First-principles data

Calculations on a Zn atom (bonded to 4 O; 3.57 Å from the defect) at an O vacancy holding one H (charge -1; as H on metal; the missing O was bonded to 3 Ga; nearest metals Ga at 1.5 Å, Ga at 1.7 Å, Ga at 2.1 Å, Zn at 3.6 Å and Ga at 3.6 Å) in amorphous Ga-Zn oxide (Ga:Zn = 2:1) with LAK on r2SCAN geometries (remark: such values missed their lab check; a learned potential made the glass; metals trap two of the electrons) yield a C_Q (e²qQ/h) of ⁶⁷Zn of 17.5 MHz. Calculations on a Zn atom (bonded to 4 O; 3.44 Å from the defect) at an O vacancy with one H 2.5 Å away (charge -1; as H on metal; the missing O was bonded to 2 In and 2 Zn; the metals nearest to the vacant site are In at 1.6 Å, In at 1.9 Å, In at 2.5 Å, Zn at 2.5 Å and Zn at 2.8 Å) in amorphous indium gallium zinc oxide with an atomic ratio of In:Ga:Zn = 5:1:6 with LAK on r2SCAN geometries (remark: such values missed their lab check; a learned potential made the glass; it may ionize in a larger cell; metals trap two of the electrons, and in HSE06 such forms are almost never as stable as charge +1; includes a lasting rearrangement of the glass; the sign means little, as η is near 1) yield a C_Q (e²qQ/h) of ⁶⁷Zn of 14.7 MHz. With HSE06 on r2SCAN geometries, we obtain for a Zn atom (bonded to 3 O; to 4 O without the defect; 3.60 Å from the defect) at an O vacancy (charge +2; the missing O was bonded to 1 Ga and 3 Zn; nearest metals Zn at 2.0 Å, Zn at 2.4 Å, Zn at 2.6 Å, Ga at 2.6 Å and Zn at 3.0 Å) in amorphous Ga-Zn mixed oxide with a molar Ga-to-Zn ratio of 1:5 (remark: such values missed their lab check; a learned potential made the glass) a C_Q (e²qQ/h) of ⁶⁷Zn of 49.0 MHz. Calculations on a Zn atom (bonded to 4 O; 3.33 Å from the defect) at an O vacancy (charge 0; the missing O was bonded to 1 Ga and 2 Zn; nearest metals Ga at 1.5 Å, Zn at 1.8 Å, Zn at 2.1 Å, Ga at 2.8 Å and Ga at 3.3 Å) in amorphous Ga-Zn mixed oxide with a molar Ga-to-Zn ratio of 1:1 with r²SCAN (remark: such values missed their lab check; a learned potential made the glass) yield a C_Q (e²qQ/h) of ⁶⁷Zn of 21.1 MHz and a quadrupolar asymmetry parameter ηQ of 0.69. With HSE06 on r2SCAN geometries, we obtain for a Zn atom (neighbours O at 1.96, 1.97, 2.02 and 2.06 Å; nearest metal Zn at 2.86 Å; 3.05 Å from the defect) at interstitial H (charge +1; as a hydroxyl; nearest metals Zn at 2.3 Å, Zn at 2.4 Å, Ga at 2.6 Å, Zn at 2.7 Å and Zn at 3.1 Å) in amorphous Ga-Zn oxide (Ga:Zn = 1:2) (remark: such values missed their lab check; a learned potential made the glass; includes a lasting rearrangement of the glass) a C_Q (e²qQ/h) of ⁶⁷Zn of -16.4 MHz and a quadrupolar asymmetry parameter ηQ of 0.62. Calculations on a Zn atom (bonded to 4 O; 3.39 Å from the defect) at an O vacancy with one H 2.5 Å away (charge -1; as H on metal; the missing O was bonded to 1 In and 3 Zn; the metals nearest to the vacant site are In at 1.6 Å, Zn at 1.8 Å, Zn at 1.8 Å, Zn at 2.1 Å and In at 3.4 Å) in amorphous In-Zn oxide (In:Zn = 1:2) with r²SCAN (remark: such values missed their lab check; a learned potential made the glass; it may ionize in a larger cell; metals trap two of the electrons, and in HSE06 such forms are almost never as stable as charge +1) yield a C_Q (e²qQ/h) of ⁶⁷Zn of -10.2 MHz and a quadrupolar asymmetry parameter ηQ of 0.86. Calculations on a Zn atom (neighbours O at 1.99, 2.03, 2.04 and 2.21 Å; H at 1.66 Å; nearest metal In at 2.99 Å; 1.66 Å from the defect) at an O vacancy holding one H (charge -1; as H on metal; the missing O was bonded to 3 In and 1 Zn; nearest metals In at 1.6 Å, In at 2.0 Å, Zn at 2.1 Å, In at 2.7 Å and In at 3.4 Å) in amorphous indium gallium zinc oxide with an atomic ratio of In:Ga:Zn = 5:1:3 with r²SCAN (remark: such values missed their lab check; a learned potential made the glass; it may ionize in a larger cell; metals trap two of the electrons, and in HSE06 such forms are almost never as stable as charge +1) yield a C_Q (e²qQ/h) of ⁶⁷Zn of 12.9 MHz and a quadrupolar asymmetry parameter ηQ of 0.42. Calculations on a Zn atom (bonded to 4 O; 2.53 Å from the defect) at an O vacancy (charge +2; the missing O was bonded to 1 In and 3 Zn; nearest metals Zn at 1.7 Å, Zn at 1.9 Å, Zn at 2.5 Å, In at 2.7 Å and Zn at 3.3 Å) in amorphous In-Zn mixed oxide with a molar In-to-Zn ratio of 1:5 with HSE06 on r2SCAN geometries (remark: such values missed their lab check; a learned potential made the glass; includes a lasting rearrangement of the glass) yield a C_Q (e²qQ/h) of ⁶⁷Zn of 14.0 MHz.